At the r2SCAN level, Ba3PtO4 [Cmm2, no. 35] shows a magnetic moment of 0.00 μB per atom.
According to r2SCAN, KTi3ON3 [P4/nmm] has a magnetic moment of 0.00 μB per atom.
At the PBEsol level, Ti3Nb2B4C4 [R-3m, no. 166] shows a magnetic moment of 0.00 μB per atom.
At the r²SCAN+D4 level, Ge4As2Te [R-3m, no. 166] shows a magnetic moment of 0.00 μB per atom.
At the r2SCAN level, Mn5Ga2Si [I4/mmm, no. 139] (remark: the magnetic order is undecided) shows a magnetic moment of 0.84 μB per atom.
According to r2SCAN, CsRbTeCl2F4 [P-1] has a magnetic moment of 0.00 μB per atom.
According to r²SCAN+rVV10, Cu4Te2SeCl [I-42m, no. 121] has a magnetic moment of 0.00 μB per atom.
According to r2SCAN, Ca2Ni9Zn8 [R-3m] has a magnetic moment of 0.00 μB per atom.
According to r2SCAN, Sr7Ru2O12 [Pbam, no. 55] has a magnetic moment of 0.00 μB per atom.
At the r2SCAN level, Mg2CdS3 [P-3m1, no. 164] shows a magnetic moment of 0.00 μB per atom.
At the r2SCAN level, TiRu3Ge2 [P-3m1, no. 164] shows a magnetic moment of 0.00 μB per atom.
At the r²SCANh level, Ge6Si6PoS23 [P1, no. 1] shows a magnetic moment of 0.00 μB per atom.